Computed values

According to GGA-PBEsol, KAlPH in No. 186 has an enthalpy of formation of -0.50 eV atom⁻¹.
At the PET-MAD-S 1.6 (machine-learned potential) level, Ti2Ge in P4/nmm shows an enthalpy of formation of -0.65 eV atom⁻¹.
At the rev-vdW-DF2 level, ordered Zr$_{0.5}$Ti$_{0.5}$S$_2$Br$_2$ in No. 5 shows an enthalpy of formation of -1.34 eV atom⁻¹.
According to DFT-LDA, Sr2N2Cl in C2/c (remark: doubtful: it includes the strain energy of another functional's geometry) has an enthalpy of formation of -1.51 eV atom⁻¹.
At the GGA-PBEsol level, Cu$_2$CdGeS$_3$Se in No. 8 shows an enthalpy of formation of -0.41 eV atom⁻¹.
According to DFT-LDA, LaAuOS in No. 67 has an enthalpy of formation of -2.21 eV atom⁻¹.
According to MACE-MPA-0 (machine-learned potential), NbRuCu$_4$ in No. 216 has an enthalpy of formation of 0.00 eV atom⁻¹.
At the GGA-PBEsol level, BaPdTe in I41md shows an enthalpy of formation of -1.20 eV atom⁻¹.
At the DFT-LDA level, TaNiRhZn in I-4m2 shows an enthalpy of formation of -0.41 eV atom⁻¹.
According to PET-OMAD-S (machine-learned potential), ordered In$_{0.25}$Al$_{0.75}$As$_{0.5}$Sb$_{0.5}$ in No. 160 has an enthalpy of formation of -0.21 eV atom⁻¹.
According to MACE-MPA-0 (machine-learned potential), Ca$_6$HfS$_8$ in No. 225 has an enthalpy of formation of -2.06 eV atom⁻¹.
According to BEEF-vdW, IrCu2 in P-3m1 has an enthalpy of formation of 0.06 eV atom⁻¹.
According to HSE, Mg$_3$Zn$_2$Sn in No. 123 has an enthalpy of formation of -0.06 eV atom⁻¹.
According to vdW-DF3-opt2, ordered GaAlTe$_{1.5}$S$_{1.5}$ in No. 8 has an enthalpy of formation of -0.63 eV atom⁻¹.
According to AM05, Pt$_2$AsTe in No. 187 has an enthalpy of formation of -0.15 eV atom⁻¹.
At the HSE level, RaMgPH in No. 156 shows an enthalpy of formation of -0.80 eV atom⁻¹.